Computed values

We ran r2SCAN+rVV10 on a 5-atom Fe cluster on Ag(111) (lowest heaped or upright form) and found that its shortest Fe-Fe internuclear distance in the cluster is 2.29 Å, its nearest-neighbor distance to a surface Ag atom is 2.66 Å, its net atomic charge summed over the cluster, Bader method is 0.81 e, its net Hirshfeld spin moment of the cluster is 15.9 Bohr magnetons and its cluster–support adhesion energy, E$_{adh}$ (gas-phase cluster fixed in the adsorbed geometry as reference, positive for binding) is 6.02 eV. We ran r2SCAN+rVV10 on Fe_2 on TiN(111):NH, with NH in all sites of the next N layer (lowest heaped or upright form) (remark: an idealized termination) and found that its shortest Fe-Fe internuclear distance in the cluster is 2.24 Å, its nearest-neighbor distance to a surface N atom is 1.98 Å, its net atomic charge summed over the cluster, Bader method is 0.66 e, its net Hirshfeld spin moment of the cluster is 6.7 Bohr magnetons and its cluster–support adhesion energy, E$_{adh}$ (gas-phase cluster fixed in the adsorbed geometry as reference, positive for binding) is 3.01 eV. When Fe_5 on bare Si(100)-p(2×2) featuring buckled surface dimers, no passivation (lowest flat-lying form) is calculated with r2SCAN+rVV10 (remark: an atom lies within the surface; the flat form isn't level), the shortest Fe-Fe internuclear distance in the cluster is 2.37 Å, the nearest-neighbor distance to a surface Si atom is 2.20 Å, the net atomic charge summed over the cluster, Bader method is 0.84 e, the net Hirshfeld spin moment of the cluster is 12.3 Bohr magnetons and the cluster–support adhesion energy, E$_{adh}$ (gas-phase cluster fixed in the adsorbed geometry as reference, positive for binding) is 12.16 eV.